Calculated properties

At the r²SCAN+U level, Sr8Mn7VSe8O48 (P312) (remark: the magnetic order is undecided) shows a magnetic moment of 0.11 μ_B/atom. According to r2SCAN, MgPdAu2 (P4/mmm) has a density of 13.33 g/cm^3, a formation energy with respect to competing phases of -30 meV atom⁻¹, an atomization energy per atom of 3.68 eV/atom and a density of states at the Fermi level of 0.19 per eV per atom. According to r2SCAN, ThNi$_2$Si$_2$C (I4/mmm) has a ΔE$_f$ of -0.64 eV/atom. At the HSE06 level, Hf$_3$Pt$_2$CuInSn$_2$ (Imm2) shows a theoretical energy gap of 0.58 eV. As measured, CaO2 (C11, I4/mmm) has a formation enthalpy of -652.7 kJ/mol (298.15 K). According to HSE06, CaO$_2$ (C2/c) has a ΔE$_f$ of -1.99 eV/atom. According to r2SCAN, CsSc$_3$Te$_5$ (C2/m) has a bulk elastic modulus of 28 GPa. At the r2SCAN level, TiSn$_2$O$_6$ (P4$_2$/mnm) shows a bulk elastic modulus of 217 GPa. According to r2SCAN, NbNi$_6$Al (Pm$\bar{3}$m) has a shear modulus G of 110 GPa and a Young's modulus E of 282 GPa. At the r²SCAN+U level, Sr$_3$Ca$_9$N$_8$ (R$\bar{3}$) shows a volume of 19.6 Å³ per atom. At the HSE06 level, MgCdZn$_2$S$_4$ (Pmm2) shows a theoretical smallest valence-to-conduction band separation at the same k-point of 3.07 eV. At the r2SCAN level, Zr$_8$C$_3$N$_2$ (C2/m) shows a ΔE$_f$ of -1.14 eV/atom. According to r2SCAN, the (10$\bar{1}$1) surface of SrPd$_4$B (P6/mmm) has a workfunction of 3.45 eV. At the r²SCAN+rVV10 level, the (001) surface of HfSb$_2$ (C2/m) shows a workfunction of 4.90 eV. At the r2SCAN level, Mg$_3$Ga$_6$As$_8$ (P3m1) shows a density of 4.73 g/cm^3 and an atomization energy per atom of 3.14 eV/atom. According to r²SCAN+rVV10, Cu$_{11}$Mg$_2$BeInSn$_5$Te$_{20}$ (I$\bar{4}$) has a density of 5.83 g/cm^3, a formation energy with respect to competing phases of 28 meV atom⁻¹, an atomization energy per atom of 3.33 eV/atom and a density of states at the Fermi level of 0.05 per eV per atom. According to HSE06, K2HgO2 (I4/mmm) has a theoretical smallest valence-to-conduction band separation at the same k-point of 3.71 eV and a theoretical electronic band gap E$_g$ with SOC included of 3.35 eV.